Computed values

compound, symmetry, system, method, density of states within about 0.4 eV of the Fermi level [states/eV per atom]
Ba1 In8 Mg4, C2/m, "neutral interstitial H, 26 atoms per supercell", optB88-vdW, 0.379